First-principles data

## wurtzite AlN, aluminum vacancy defect adjacent to a substitutional yttrium impurity at the aluminum site, charge -2, spin 1/2, about Cs symmetry, nucleus: Y with 4 N at 2.17 to 2.26 Å, part of the defect, 4.51 Å from the atom with the most spin
DD-PBE0 on HSE06 geometries results
remark: the isotropic part lacks core polarization
A_iso(⁸⁹Y): 0.40 MHz
Y-89 axial HFCC b (A∥ = a_iso + 2b): -0.40 MHz

## zinc-blende Si0.5Ge0.5, silicon vacancy defect adjacent to a substitutional tin impurity at the germanium site, ordered alloy, near-C3v defect with charge q = 0 and electron spin S = 1
PBEsol on HSE06 geometries results
remark: the ground state is unsure; probably depends on the cell's size
sum of Ge atomic spin populations: 1.10 electrons
sum of Si atomic spin populations: 0.88 electrons
sum of Sn atomic spin populations: 0.02 electrons

## beta-Si3N4 in P63/m, no. 176, substitutional cadmium impurity at the silicon site, charge -1, spin 1/2, about Cs symmetry, nucleus: Si with 4 N at 1.72 to 1.73 Å, 1.73 Å from the atom with the most spin, the higher in isotropic coupling's size of 2 such
PBEsol on HSE06 geometries results
remark: the isotropic part lacks core polarization
Fermi-contact hyperfine coupling a for silicon-29: 21.1 MHz
²⁹Si anisotropic hyperfine parameter b (with A∥ = a + 2b): 0.30 MHz

## bare Pd(111), C atom (in C2H5Zn; bonded to 2 H, C and Zn) of the adsorbed product of the step ZnEt2 → ZnEt* + Et*, coverage 0.95 per nm²
RPBE ΔSCF on r2SCAN+rVV10 geometries results
remark: not checked against measurements; the product may have lower forms
core-level C 1s binding-energy shift (relative to C bonded to 2 H, C and Zn in gaseous ZnEt2, after adding the adsorbate-free surface's work function): -1.36 eV

## single iron adatom on a bare MgO(100) surface
GGA-PBEsol results
remark: the same calculation in r2SCAN+rVV10 missed its lab check on barriers
hopping barrier along the easiest diffusion direction: 0.708 eV

## gaseous Co(CO)3(NO), name: tricarbonyl(nitrosyl)cobalt
ωB97M-V//ωB97X-D3(BJ) results
remark: not checked against measurements; unsure, as CCSD(T) disagrees; spin-contaminated
adiabatic ionization energy: 7.56 eV

## Ge dangling bond with three Ge back-bonds in the near-interface region of Ge(001) covered by HfO2, 0.7 Å into the Ge from interface 2, the lower (001) face of Ge against HfO2, total charge +1, reaction: Ge-H → bare Ge + H in a nearby bond
HISS results
remark: one path at one site in one model; an end point may not be fully relaxed; a carrier stays in the bands, so the reacting atoms have another charge; not checked against measurements
forward activation energy: 1.91 eV

## SiH3SiH2 on Si-terminated CoSi2(111) with 9.0 Cl atoms per nm² preadsorbed, 1.12 nm² surface supercell
optB88-vdW//rev-vdW-DF2 results
remark: the same calculation in rev-vdW-DF2 missed its lab check on clean surfaces; the layer rearranges into a higher form than its reference, and a lower one may exist; an adsorbed state may be short-lived; a bond is so stretched that an adsorbate may be little more than its pieces; may include a further rebuilding of the surface; the clean surface was searched harder than the layer
ΔE_ads relative to the clean surface (positive = weaker adsorption): 1.88 eV

## interstitial O in amorphous In-Ga-Zn oxide (In:Ga:Zn = 1:3:6), at a site where it rests at charge 0 as a peroxide ion, with O bonded to Zn at 1.96 Å, Zn at 1.98 Å, and O bonded to Zn at 2.01 Å, Zn at 2.07 Å, Fermi level at the conduction band minimum, against ½O2
r²SCAN results
remark: a learned potential made the glass; not checked against measurements, and a related check on crystals missed; a single hole may be bound too weakly; one site in one model
E_form, charge state -1: -0.40 eV

## N-incorporated SiO2 on the polar surfaces of 4H-SiC, O atom (bonded to 2 Si at 1.65 Å with an angle of 134°; 1.5 Å from the defect's centre; 0.9 Å into the amorphous SiO2 from the interface at the Si face (0001) of 4H-SiC) at an O vacancy with added H (charge 0; spin moment 1 μB; 1.6 Å into the amorphous SiO2 from the interface at the Si face (0001) of 4H-SiC) in a stack
r2SCAN ΔSCF on HSE06 geometries results
remark: atoms' shifts narrowly missed their lab check; one small model of the interface; the mean of any spin-split line; a lower structure may be missing
O 1s binding energy shift relative to the average inside the defect-free amorphous SiO2: -0.72 eV

## dissociation of adsorbed SiH4 into adsorbed SiH3 and H on the Cl-covered, Si-terminated TaSi2(10-12) surface (9.2 Cl nm⁻²), 1.53 nm² surface supercell
harmonic transition-state theory on RPBE//rev-vdW-DF2 results
remark: the surface itself rearranges; an adsorbed state may be short-lived; the layer has a lower arrangement that the search missed; the layer rearranges into a higher form than its reference, and a lower one may exist; may include a further rebuilding of the surface; the layer is metastable; the reactant is unbound in this method, so this means little
log10(k1/s⁻¹), forward step, T = 200 °C: -8.8
log10(k1/s⁻¹), forward step, T = 300 °C: -5.5
log10(k1/s⁻¹), forward step, T = 400 °C: -3.2

## α-cristobalite SiO2(101) with a single-silanol density of 4.9 nm⁻², reaction O-SnMe3* + NH3 → O-SnMe2(NH2)* + CH4 (co-reactant's ligand exchange; following O-H* + SnMe4 → O-SnMe3* + CH4; the grafted Sn is bonded to one O of the surface), 1.63 nm² surface cell
transition-state theory on rev-vdW-DF2//r2SCAN+rVV10 results
remark: r2SCAN+rVV10 missed its lab check on barriers; a higher saddle may lie on the way
log10(k/s⁻¹) from the adsorbed state at 300 °C: -1.6
log10(k/s⁻¹) from the adsorbed state at 400 °C: 0.3

## Hf0.5Zr0.5O2 in the tetragonal P42/nmc structure with Be replacing 3.12% of the cations, charge-balanced by vacancies on 1.56% of the O sites, epitaxially strained to the (111) plane of the polar phase at -2% biaxial strain, in its own lowest-energy orientation, single Zr16Hf15BeO63 SQS
GGA-PBEsol results
remark: the same calculation in r2SCAN+rVV10 missed its lab check; the tetragonal cell is distorted, and is tetragonal only on average
ΔE vs. polar Pca21 film: -5.4 meV per formula unit

## Cd-doped wurtzite ZnO with Cd on 8.33% of cation sites, (0001) layer under equibiaxial strain of -1%, one Zn44Cd4O48 special quasi-random cell, domain-wall-free polarity inversion through the h-BN-like layered structure
HSE06 on r2SCAN+rVV10 geometries results
remark: not checked against measurements
polarization reversal barrier: 354.7 meV per formula unit

## substitutional Y on the Hf site in the TiN(001)/m-HfO2(010)/TiN(001) MIM stack, O-rich by 7.5 per nm², 3.1 angstrom from the electrode's outer atomic plane at interface no. 1, inside monoclinic HfO2, bonding partners 7 O, 9.4×10¹³ per square centimetre
HSE results
remark: one site in one model; includes a wider rearrangement of the stack; a hybrid's energy for a metal is a doubtful reference; not checked against measurements
formation energy at the electrode's Fermi level against hcp Y and hcp Hf: 0.57 eV

## AlI3 adsorbed on Al/Ni-terminated NiAl(110) precovered with 2.4 dmap per nm², 1.64 nm² cell, dmap: 1-dimethylamino-2-propoxide
rev-vdW-DF2 results
remark: it may split as it lands; the layer has a lower arrangement that the search missed
q_ads (Bader): -0.13 e
adsorption-induced work function shift Δφ: 0.97 eV
highest harmonic vibrational frequency of the adsorbate: 320 cm^-1